DFT results

DFT (r2SCAN) gives monoclinic Ca2CuRuO6 (No. 14) (remark: may be too low, without LO-TO splitting) a maximum phonon frequency of 661 cm⁻¹.
DFT (r2SCAN) gives orthorhombic LiSr3As2H (No. 62) a maximum phonon frequency of 918 cm⁻¹, a phonon band center of 249 cm⁻¹, a θ_D (from mean phonon frequency) of 478 K, a largest phonon DOS gap of 325 cm⁻¹, an energy of zero-point lattice vibrations of 46.4 meV atom⁻¹ and a c_V(298 K) of 0.354 kJ/(kg K).
DFT (r2SCAN) predicts that rhombohedral Fe3Ge2 (No. 166) has a maximum phonon frequency of 316 cm⁻¹, a phonon band center of 197 cm⁻¹, a θ_D (from mean phonon frequency) of 378 K, a largest phonon DOS gap of 0 cm⁻¹, an energy of zero-point lattice vibrations of 36.7 meV atom⁻¹ and a c_V(298 K) of 0.367 kJ/(kg K).
DFT (r2SCAN) predicts that rhombohedral Cu3ZnCr8Se16 (No. 160) has a maximum phonon frequency of 283 cm⁻¹, a phonon band center of 171 cm⁻¹, a θ_D (from mean phonon frequency) of 329 K, a largest phonon DOS gap of 0 cm⁻¹, an energy of zero-point lattice vibrations of 31.9 meV atom⁻¹ and a c_V(298 K) of 0.339 kJ/(kg K).
DFT (r2SCAN) predicts that cubic MgCr2Se4 (No. 227) has a maximum phonon frequency of 315 cm⁻¹, an ω_LO,max at Γ of 304 cm⁻¹, a phonon band center of 188 cm⁻¹, a θ_D (from mean phonon frequency) of 361 K, a largest phonon DOS gap of 14 cm⁻¹ and an energy of zero-point lattice vibrations of 35.0 meV atom⁻¹.
DFT (r2SCAN) predicts that monoclinic Ca3F7 (No. 12) has a maximum phonon frequency of 466 cm⁻¹, an ω_LO,max at Γ of 466 cm⁻¹, a phonon band center of 241 cm⁻¹, a θ_D (from mean phonon frequency) of 463 K, a largest phonon DOS gap of 0 cm⁻¹ and an energy of zero-point lattice vibrations of 44.8 meV atom⁻¹.
DFT (r2SCAN) predicts that CuMoO4 (P-1) has a maximum phonon frequency of 989 cm⁻¹, an ω_LO,max at Γ of 987 cm⁻¹, a phonon band center of 384 cm⁻¹, a θ_D (from mean phonon frequency) of 736 K, a largest phonon DOS gap of 41 cm⁻¹ and an energy of zero-point lattice vibrations of 71.3 meV atom⁻¹.
DFT (r2SCAN) predicts that orthorhombic CaMgB14 (No. 74) has a maximum phonon frequency of 1021 cm⁻¹, a phonon band center of 640 cm⁻¹, a θ_D (from mean phonon frequency) of 1227 K, a largest phonon DOS gap of 0 cm⁻¹, an energy of zero-point lattice vibrations of 119.0 meV atom⁻¹ and a c_V(298 K) of 0.912 kJ/(kg K).
DFT (r2SCAN) gives CuMgZn2Se4 (I-42m) a maximum phonon frequency of 284 cm⁻¹, a phonon band center of 156 cm⁻¹, a θ_D (from mean phonon frequency) of 300 K, a largest phonon DOS gap of 55 cm⁻¹, an energy of zero-point lattice vibrations of 29.1 meV atom⁻¹ and a c_V(298 K) of 0.353 kJ/(kg K).
DFT (r2SCAN) gives hexagonal InMo3Se3 (No. 176) (remark: may be too low, without LO-TO splitting) a maximum phonon frequency of 307 cm⁻¹.
r²SCAN+rVV10 gives BaSr2CaSb2O (I4mm) a maximum phonon frequency of 382 cm⁻¹, an ω_LO,max at Γ of 337 cm⁻¹, a phonon band center of 138 cm⁻¹, a θ_D (from mean phonon frequency) of 265 K, a largest phonon DOS gap of 56 cm⁻¹ and an energy of zero-point lattice vibrations of 25.7 meV atom⁻¹.
r²SCAN+rVV10 gives monoclinic germanium phosphide a maximum phonon frequency of 386 cm⁻¹, an ω_LO,max at Γ of 384 cm⁻¹, a phonon band center of 241 cm⁻¹, a θ_D (from mean phonon frequency) of 462 K, a largest phonon DOS gap of 31 cm⁻¹ and an energy of zero-point lattice vibrations of 44.8 meV atom⁻¹.
DFT (r2SCAN) predicts that triclinic AgCu2GeF8 (No. 2) (remark: may be too low, without LO-TO splitting) has a maximum phonon frequency of 620 cm⁻¹.
r²SCAN+rVV10 gives InF (P4/nmm) (remark: has imaginary modes; may be too low, without LO-TO splitting) a maximum phonon frequency of 289 cm⁻¹.
DFT (r2SCAN) gives TeO3 (P6322) a maximum phonon frequency of 832 cm⁻¹, an ω_LO,max at Γ of 832 cm⁻¹, a phonon band center of 418 cm⁻¹, a θ_D (from mean phonon frequency) of 802 K, a largest phonon DOS gap of 70 cm⁻¹ and an energy of zero-point lattice vibrations of 77.7 meV atom⁻¹.
r²SCAN+rVV10 predicts that orthorhombic silicon ditelluride (SiTe2) (No. 72) has a maximum phonon frequency of 424 cm⁻¹, a phonon band center of 169 cm⁻¹, a θ_D (from mean phonon frequency) of 325 K, a largest phonon DOS gap of 127 cm⁻¹, an energy of zero-point lattice vibrations of 31.5 meV atom⁻¹ and a c_V(298 K) of 0.243 kJ/(kg K).
DFT (r2SCAN) gives Y4N2S3 (C2/m) a maximum phonon frequency of 703 cm⁻¹, an ω_LO,max at Γ of 703 cm⁻¹, a phonon band center of 258 cm⁻¹, a θ_D (from mean phonon frequency) of 494 K, a largest phonon DOS gap of 52 cm⁻¹ and an energy of zero-point lattice vibrations of 47.9 meV atom⁻¹.
r²SCAN+U gives Hg2Mn3O8 (C2/m) a maximum phonon frequency of 697 cm⁻¹, an ω_LO,max at Γ of 676 cm⁻¹, a phonon band center of 368 cm⁻¹, a θ_D (from mean phonon frequency) of 707 K, a largest phonon DOS gap of 0 cm⁻¹ and an energy of zero-point lattice vibrations of 68.5 meV atom⁻¹.
DFT (r2SCAN) gives rhombohedral KPd2O3 (No. 166) a maximum phonon frequency of 599 cm⁻¹, an ω_LO,max at Γ of 599 cm⁻¹, a phonon band center of 323 cm⁻¹, a θ_D (from mean phonon frequency) of 620 K, a largest phonon DOS gap of 44 cm⁻¹ and an energy of zero-point lattice vibrations of 60.1 meV atom⁻¹.
r²SCAN+rVV10 predicts that ZnInGaTe4 (I-4) has a maximum phonon frequency of 217 cm⁻¹, an ω_LO,max at Γ of 217 cm⁻¹, a phonon band center of 120 cm⁻¹, a θ_D (from mean phonon frequency) of 231 K, a largest phonon DOS gap of 17 cm⁻¹ and an energy of zero-point lattice vibrations of 22.3 meV atom⁻¹.
DFT (r2SCAN) gives monoclinic Gd2W4O15 (No. 14) a maximum phonon frequency of 1011 cm⁻¹, an ω_LO,max at Γ of 1011 cm⁻¹, a phonon band center of 375 cm⁻¹, a θ_D (from mean phonon frequency) of 719 K, a largest phonon DOS gap of 344 cm⁻¹ and an energy of zero-point lattice vibrations of 69.7 meV atom⁻¹.
r²SCAN+U predicts that melilite-type Ba2MnSi2O7 has a maximum phonon frequency of 1045 cm⁻¹, an ω_LO,max at Γ of 1041 cm⁻¹, a phonon band center of 398 cm⁻¹, a θ_D (from mean phonon frequency) of 764 K, a largest phonon DOS gap of 170 cm⁻¹ and an energy of zero-point lattice vibrations of 74.1 meV atom⁻¹.
r²SCAN+rVV10 predicts that monoclinic C8H6O5Zn (No. 15) has a maximum phonon frequency of 3361 cm⁻¹ and an ω_LO,max at Γ of 3360 cm⁻¹.
DFT (r2SCAN) predicts that Ca2Cu3O5 (Cmmm) has a maximum phonon frequency of 678 cm⁻¹, an ω_LO,max at Γ of 678 cm⁻¹, a phonon band center of 298 cm⁻¹, a θ_D (from mean phonon frequency) of 572 K, a largest phonon DOS gap of 24 cm⁻¹ and an energy of zero-point lattice vibrations of 55.4 meV atom⁻¹.